DFT results

| crystal | symmetry | functional | result | experimental value |
|---|---|---|---|---|
| tetragonal Cs5AuSn4 | P4/n | r2SCAN | density 4.29 g/cm³; energy above competing phases 74 meV/atom; cohesive energy 2.32 eV/atom | - |
| orthorhombic HfCoH3 | Cmcm | PBE | density 10.30 g/cm³; energy above competing phases -88 meV/atom; cohesive energy 4.02 eV/atom; states at Fermi level 0.34 per eV per atom | - |
| monoclinic BaCu2ZrS4 | Pc | r2SCAN | density 4.77 g/cm³; cohesive energy 4.73 eV/atom | - |
| tetragonal BaSrLuTaO6 | I-4 | r2SCAN | density 7.88 g/cm³; cohesive energy 6.79 eV/atom | - |
| orthorhombic copper monotelluride | - | r²SCAN+rVV10 | density 6.99 g/cm³; energy above competing phases -14 meV/atom; cohesive energy 3.39 eV/atom; states at Fermi level 0.35 per eV per atom | density = 7.09 g/cm³ (orthorhombic, 298 K), cohesive energy = 578 kJ/mol (heats of formation) |
| orthorhombic YUO4 | Fddd | PBE | density 8.31 g/cm³; energy above competing phases 12 meV/atom; cohesive energy 7.26 eV/atom | - |
| cubic Ba2ZrTiO6 | Fm-3m | r²SCAN+U | density 6.15 g/cm³; energy above competing phases -3 meV/atom | - |
| orthorhombic KCrCl3 | Pnma | PBE | density 2.58 g/cm³; energy above competing phases 108 meV/atom; cohesive energy 3.21 eV/atom | - |
| rhombohedral ScZrN2 | R-3m | r2SCAN | density 5.82 g/cm³; energy above competing phases 11 meV/atom; cohesive energy 6.92 eV/atom; states at Fermi level 0.24 per eV per atom | - |
| tetragonal Ba2TeCl3 | I4/mmm | PBE | density 3.95 g/cm³; energy above competing phases 43 meV/atom; cohesive energy 3.98 eV/atom | - |
| trigonal cesium nitrite (CsNO2) | P3121 | r²SCAN+rVV10 | density 3.73 g/cm³; energy above competing phases 29 meV/atom; cohesive energy 3.84 eV/atom | CsNO2 (cubic, Pm-3m): density = 3.5 g/cm³ |
| tetragonal RbCrF4 | P4/mbm | r²SCAN+rVV10 | density 4.06 g/cm³; cohesive energy 4.53 eV/atom | - |
| LaBiO2Te | I4mm | r²SCAN+D4 | density 8.00 g/cm³; energy above competing phases 42 meV/atom | - |
| hexagonal Pd2Au7P | P-6m2 | r2SCAN | density 15.96 g/cm³; energy above competing phases 59 meV/atom; cohesive energy 3.65 eV/atom; states at Fermi level 0.32 per eV per atom | - |
| Zr4V8N7 | Cmm2 | PBE | density 6.49 g/cm³; energy above competing phases 67 meV/atom; cohesive energy 6.65 eV/atom; states at Fermi level 0.61 per eV per atom | - |
| tetragonal Cs4OI2 | I4/mmm | PBE | density 3.85 g/cm³; energy above competing phases 26 meV/atom; cohesive energy 2.56 eV/atom | - |
| monoclinic BaEuSiO4 | Cm | PBE | density 5.64 g/cm³; cohesive energy 5.90 eV/atom; states at Fermi level 0.05 per eV per atom | - |
| tetragonal Sr2FeO3Cl | P4/nmm | PBE | density 4.59 g/cm³; energy above competing phases -13 meV/atom; cohesive energy 4.99 eV/atom | - |
| cubic LiAcTl2 | Fm-3m | r2SCAN | density 9.07 g/cm³; energy above competing phases 58 meV/atom; cohesive energy 2.71 eV/atom; states at Fermi level 0.31 per eV per atom | - |
| monoclinic CaFeVO5 | C2/c | r²SCAN+U | density 3.82 g/cm³; energy above competing phases 33 meV/atom | - |
| tetragonal HgAuI3 | I4122 | PBE | density 1.66 g/cm³; energy above competing phases 23 meV/atom; cohesive energy 1.63 eV/atom | - |
| RhF7 | Imm2 | r2SCAN | density 3.35 g/cm³; energy above competing phases 192 meV/atom; cohesive energy 2.51 eV/atom | - |
| monoclinic SbTe4SI3 | P21/m | r²SCAN+D4 | density 5.35 g/cm³; energy above competing phases 8 meV/atom | - |
| orthorhombic NiSiS | Pca21 | r2SCAN | density 4.71 g/cm³; energy above competing phases 176 meV/atom; cohesive energy 4.56 eV/atom | - |